Computed values

When the gas-phase dissociation WF6(NMe3)⁻ (in loosely held pieces) → WF5(NMe3)⁻ + F is calculated with ωB97M-V//ωB97X-D3(BJ) (remark: not checked against measurements), the dissociation energy at 0 K is 4.79 eV.
When an O atom (bonded to 2 In, 1 Ga and 1 Zn; 2.46 Å from the defect) at an O vacancy holding one H (charge -1; as H on metal; the missing O was bonded to 3 In and 1 Ga; nearest metals Ga at 2.0 Å, Ga at 2.2 Å, In at 2.3 Å, In at 2.3 Å and In at 2.9 Å) in glassy InGaZnO4 is calculated with r²SCAN (remark: not checked against measurements; a learned potential made the glass; metals trap two of the electrons, and in HSE06 such forms are almost never as stable as charge +1; includes a lasting rearrangement of the glass; without the cell's charged background, about 0.2 eV higher per unit of positive charge; with the core hole its sign may differ), the initial-state O 1s binding-energy shift (relative to its element's mean in the defect-free film) is 0.74 eV and the initial-state O 1s binding-energy shift (relative to the same atom without the defect) is 0.53 eV.
We ran harmonic transition-state theory on optB88-vdW//rev-vdW-DF2 on the surface reaction C5H5* + O* → cyclo[CCHCHCHCH]* + OH* over Ir(211) (remark: the same calculation in rev-vdW-DF2 missed its lab check on barriers) and found that its log10 of the forward rate constant in s⁻¹ (200 °C, per site at unit coverages) is -4.6, its log10 of the forward rate constant in s⁻¹ (300 °C, per site at unit coverages) is -1.4, its log10 of the forward rate constant in s⁻¹ (400 °C, per site at unit coverages) is 0.8 and its log10 of the backward rate constant in s⁻¹ (300 °C, per site at unit coverages) is 2.4.
When Mo* on Mo(321) in the presence of 5.4 preadsorbed F* per nm² (in-plane cell area 1.11 nm²) is calculated with rev-vdW-DF2 (remark: this method missed its lab check on clean surfaces), the formation energy (against Mo(s)) is 1.02 eV and the change in adsorption energy from the clean surface (positive if weaker) is 0.49 eV.
When O_i migration in sphalerite (ZnS) (path: the lowest for long-range travel, charge -2) is calculated with r²SCAN (remark: not checked against measurements), the lowest principal value of the saddle's elastic dipole less the ground state's orientation average (positive if it expands the crystal) is -10.4 eV, the middle principal value of the saddle's elastic dipole less the ground state's orientation average (positive if it expands the crystal) is -7.5 eV and the highest principal value of the saddle's elastic dipole less the ground state's orientation average (positive if it expands the crystal) is 4.9 eV.
We ran r²SCAN on wurtzite-structure AlN containing 16.7 at.% zinc and 16.7 at.% silicon relative to total cations ((0001) epitaxial film, -2% biaxial strain, alloy modeled by one Al32Zn8Si8N48 SQS) (remark: not checked against measurements) and found that its lattice constant a is 3.040 Å and its lattice constant c is 5.058 Å.
When the gas-phase reaction HfCp2Cl2 + B(OH)(OSiH3)2 → Hf(OB(OSiH3)2)CpCl2 + CpH (second reactant: a molecular model of boron's hydroxyl; surface modeled: silica) is calculated with ωB97M-V//ωB97X-D3(BJ), the Eckart tunneling factor at the highest transition state (100 °C) is 3, the Eckart tunneling factor at the highest transition state (200 °C) is 1.9, the Eckart tunneling factor at the highest transition state (300 °C) is 1.5 and the Eckart tunneling factor at the highest transition state (400 °C) is 1.4.
We ran r²SCAN-D4/SMD//B3LYP-D4 with 12 explicit outer waters on the aqueous half-reaction [MoO(OH)4]⁻ + H2O + H⁺ + e⁻ ⇌ [Mo(OH)5(H2O)]⁻ (remark: the method's mean absolute error on like measurements is 0.30 V) and found that its standard reduction potential vs SHE is -0.76 V.
When a substitutional rhenium impurity in diamond cubic Si (Fd-3m) (M_tot = 2 μ_B at q = +1, M_tot = 1 μ_B at q = 0) is calculated with HISS + one-dimensional multiphonon theory with HSE06 coupling (remark: other routes probably dominate; such values missed their lab check badly, and real capture can be far faster), the direct multiphonon capture cross-section at 300 K (hole capture at charge 0) is 1.4e-21 cm².
We ran r²SCAN+rVV10 on rescaled rev-vdW-DF2 geometries on Al in place of one Ru atom 4.4 Å below the Ru(10-11) surface (remark: the same calculation in rev-vdW-DF2 missed its lab check on pure metals) and found that its substitution energy (Al taken from solid Al, Ru returned to solid Ru) is -0.71 eV.
When a polar o-phase (Pca21) HfO2 (011) film with 8 layers of metal ions and vacuum on both sides (c as the polar axis, biaxial strain of -3%, no adsorbates) is calculated with one-shot HSE06 on r²SCAN+rVV10 orbitals and geometries (remark: not checked against measurements; it may have no barrier to the lower form; only metastable; the k-mesh can miss a band edge), the electron affinity (from the bulk band edge, polarization's positive face) is 1.16 eV and the electron affinity (from the bulk band edge, polarization's negative face) is 2.68 eV.
We ran r²SCAN on F on O's site next to interstitial F in bixbyite In2O3 (Ia-3) (charge 0) (remark: such values missed their lab check) and found that its initial-state O 1s binding-energy shift from the perfect crystal (one atom 2.6 Å from the defect's centre, the lower in value of 2 sorts there) is -0.07 eV, its initial-state O 1s binding-energy shift from the perfect crystal (one atom 2.6 Å from the defect's centre, the higher in value of 2 sorts there) is 0.17 eV, its initial-state O 1s binding-energy shift from the perfect crystal (one atom 2.8 Å from the defect's centre) is 0.26 eV, its initial-state O 1s binding-energy shift from the perfect crystal (one atom 3.1 Å from the defect's centre, the 3rd highest in value of 3 sorts there) is -0.37 eV, its initial-state O 1s binding-energy shift from the perfect crystal (one atom 3.1 Å from the defect's centre, the 2nd highest in value of 3 sorts there) is 0.00 eV and its initial-state O 1s binding-energy shift from the perfect crystal (one atom 3.1 Å from the defect's centre, the highest in value of 3 sorts there) is 0.32 eV.
We ran HSE06-D3(BJ)//r²SCAN+rVV10 on the reaction Ru(tmm)(CO)3 → Ru(tmm)(CO)2* + CO (Ru(tmm)(CO)3 = tricarbonyl(trimethylenemethane)ruthenium) at a full inhibitor layer of acetic acid (bound by AcOH + OH* → C2H3O2* + H2O; 3.4 per nm²), less one molecule per cell, on amorphous WO3 slab with a surface OH density of 4.1 per nm², modeling the native oxide on tungsten (A = 1.46 nm² per cell) (remark: not checked against measurements; one patch of a glass that a learned potential made) and found that its reaction energy (from the separated reactants to the adsorbed products) is 0.59 eV.
We ran DD-PBE0 on HSE06 geometries on the tungsten interstitial in sapphire (Al2O3) (spin-1/2 center with charge +1 and approximate inversion symmetry (C_i)) and found that its net spin on all the Al atoms is 0.04 electrons, its net spin on all the O atoms is 0.24 electrons and its net spin on all the W atoms is 0.72 electrons.
We ran r²SCAN-D4//ωB97X-D3(BJ) on the gas-phase ion-pair formation e⁻ + TiCp(OH) → TiCp⁺ + OH⁻ + e⁻ (remark: not checked against measurements) and found that its thermochemical threshold energy at 0 K is 9.38 eV.
We ran ωB97M-V//ωB97X-D3(BJ) on the gas-phase dissociation InMe3(OH2)⁺ → InMe2(OH2) + CH3⁺ (remark: not checked against measurements) and found that its dissociation energy at 0 K is 5.02 eV.
When the gas-phase reaction Rh(CO)3 → Rh(CO)2 + CO is calculated with ωB97M-V//PBE0-D3(BJ) (remark: not checked against measurements), the bond dissociation enthalpy at 298 K is 123.0 kJ/mol, the Gibbs energy of reaction at 298 K and 1 bar is 80 kJ/mol, the Gibbs energy of reaction at 500 K and 1 bar is 49 kJ/mol and the Gibbs energy of reaction at 700 K and 1 bar is 19 kJ/mol.
When the reaction [C5H4N]* + Mo(PhEt)2 → [C5H4N]Mo(PhEt)* + PhEt (Mo(PhEt)2 = bis(ethylbenzene)molybdenum) at a full inhibitor layer of pyridine (bound by pyridine → C5H4N* + ½ H2; 4.5 per nm²) on clean (100) surface of TiN (1.78 nm² supercell, gas pressure 10 Pa) is calculated with transition-state theory on r²SCAN+rVV10 (remark: not checked against measurements; from a constrained structure, not a true saddle; its electronic state is in doubt; with estimated vibrations), the log10 of the prefactor of the reaction from the adsorbed state in s⁻¹ (250 °C) is 12.8 and the log10 of the rate constant of the reaction from the adsorbed state in s⁻¹ (250 °C) is -44.8.
We ran PBEsol + Boltzmann transport with a constant mean free path on GaPd5As (P4/mmm) (r2SCAN lattice parameters and atomic positions) (remark: the same calculation in r2SCAN missed its lab check) and found that its ordinary weak-field Hall coefficient at 295 K (negative if electron-like) (field along a) is 0.597 ×10⁻¹⁰ m³/C, its ordinary weak-field Hall coefficient at 295 K (negative if electron-like) (field along c) is -0.722 ×10⁻¹⁰ m³/C and its ordinary weak-field Hall coefficient at 295 K (negative if electron-like) (averaged over directions) is 0.157 ×10⁻¹⁰ m³/C.
We ran RPBE//rev-vdW-DF2 on the surface reaction Al(C2H5)3F* + TiF3* → Al(C2H5)2F* + Ti(C2H5)F3* on the Al-terminated γ-TiAl(110) surface (remark: this method puts whole depositions too far uphill; may include the slab's own magnetism) and found that its reaction energy (each species adsorbed separately) is -0.59 eV.
When the solute W on the (111) surface of Cu (Fm-3m) (unreconstructed, with the A step (close-packed, with a square microfacet), on the vicinal (557) surface with terraces 12.4 Å wide, one W per 7.6 Å of step, with W in place of a step-edge Cu atom) is calculated with PBEsol, the height above the unrelaxed step edge is -0.12 Å, the offset from the unrelaxed step edge towards the lower terrace is -0.03 Å and the shortest W-Cu distance is 2.49 Å.
We ran a collision-limit estimate on PBE0-D3(BJ) on the gas-phase reaction Ti(SiCl3)Cl3 → TiCl3 + SiCl3 (remark: not checked against measurements) and found that its log10 of an upper bound on the high-pressure rate constant in s⁻¹ (200 °C) is 1.6, its log10 of an upper bound on the high-pressure rate constant in s⁻¹ (300 °C) is 4.8 and its log10 of an upper bound on the high-pressure rate constant in s⁻¹ (400 °C) is 7.0.
When Sb adatom on free-standing monolayer InSe is calculated with dielectric-dependent range-separated hybrid r²SCAN (remark: such values missed their lab check), the transition level above valence band (+1/0) is 1.70 eV, the transition level below conduction band (+1/0) is 1.48 eV and the transition level relative to the vacuum level (+1/0) is -5.25 eV.
We ran r²SCAN on HSE06 geometries on zinc-site chromium in zincite (ZnO) (charge +2, spin 1, about C3v symmetry, nucleus: O with 4 Zn at 1.94 to 1.99 Å, 3.77 Å from the atom with the most spin, mean of 3 alike) and found that its quadrupole coupling eQVzz/h of ¹⁷O is 0.36 MHz and its net spin on the atom (in its Voronoi cell) is 0.000 electrons.
When the initial uptake of Hf(NO3)4 after the inhibitor bis(dimethylamino)dimethylsilane (100 Pa; a full layer wherever it stays) on clean Cu(111) vs. amorphous SiO2 with 4.1 OH/nm² (precursor pressure of 10 Pa) is calculated with transition-state theory on optB88-vdW//r²SCAN+rVV10 (no better than guessing on published processes) (remark: r2SCAN+rVV10 missed its lab check on sticking probabilities; first steps on ideal surfaces, not a film's selectivity; one patch of a glass that a learned potential made; the slab has a lower form; this approach missed its lab check on selectivity; uptake on Cu(111) may be too high; uptake on SiO2 is rough), the log10 of the uptake rate on Cu(111) over that on SiO2 (150 °C) is 8.1, the log10 of the uptake rate on Cu(111) over that on SiO2 (250 °C) is 7.6 and the log10 of the uptake rate on Cu(111) over that on SiO2 (350 °C) is 7.3.
We ran LAK on r²SCAN geometries on a Ga atom (bonded to 4 O at 1.83 to 1.93 Å) in a-In–Ga–Zn–O with cation ratio In:Ga:Zn = 2:2:1 (non-defective cell, melt-quench realization 8) (remark: such values missed their lab check; a learned potential made the glass) and found that its quadrupole coupling C_Q of ⁷¹Ga is 12.2 MHz.
When GaN in the wurtzite structure ((0001) film, +2% epitaxial strain) is calculated with r²SCAN (remark: the same calculation in r2SCAN+rVV10 missed its lab check), the optical permittivity perpendicular to c is 5.56 and the optical permittivity along c is 5.57.
We ran r²SCAN+rVV10 on the reaction Si-O + HF → Si-F + H-O of one molecule with one Si-O bond in porous organosilicate glass (SiCOH) with a CH3:Si ratio of 2:3 (Si27C18O45H54 model) (one bond chosen as representative, 1.62 Å long, coordination 3 O + 1 C at the attacked Si and 2 Si at the leaving O, angle at that O 141°) (remark: this method missed its lab check on reaction energies; the glass is a bond-switching model) and found that its free energy of reaction (each gas at 1 bar, 25 °C) is 0.28 eV, its free energy of reaction (each gas at 1 bar, 400 °C) is 0.82 eV and its free energy of reaction (each gas at 1 bar, 900 °C) is 1.52 eV.
We ran PBEsol on r²SCAN geometries on tungsten diffusing by the vacancy mechanism in Zr (P6_3/mmc) (occupying the Zr lattice site, associated with a missing Zr atom) (remark: not checked against measurements) and found that its migration barrier (within the (001) plane) is 0.79 eV, its upper bound on the migration barrier (in all three dimensions) is 1.01 eV, its top of the highest hop in which the guest moves (above the lowest guest-vacancy pair) is 0.79 eV and its solute-vacancy binding energy (positive if they attract) is 0.18 eV.
We ran CCSD(T)//ωB97X-D3(BJ) on the gas-phase dissociative ionization e⁻ + Pt(PMe3) → Pt + PMe3⁺ + 2 e⁻ (remark: not checked against measurements; includes a large, rough spin-orbit shift; a ground state's spin is unsure) and found that its thermochemical threshold energy at 0 K is 11.19 eV.
When a surface Co atom (bonded to 9 Co, and to Mo of the adsorbate; 0.1 Å below the adsorbate-free surface's top heavy atom) beside the adsorbed product of the step MoO2Cl2 → MoOCl2* + O* on bare (0001)-oriented cobalt surface (surface coverage 1.19 nm⁻²) is calculated with r²SCAN ΔSCF on r²SCAN+rVV10 geometries (remark: its lab check passed, but had no case like this; its calibration, in a metal, may not carry over; the product may have lower forms; about the mean of a spin-split line), the core-level Co 2p3/2 binding energy (from the Fermi level, calibrated to one measured line) is 778.70 eV.
When a (001)-stacked superlattice of perovskite-structured SrTiO3 and CaZrO3 (1:1 cation layers per repeat, no external stress) is calculated with r²SCAN+rVV10 (remark: not checked against measurements), the energy relative to 0.5 perovskite SrTiO3 + 0.5 perovskite CaZrO3 is 148.2 meV per formula unit.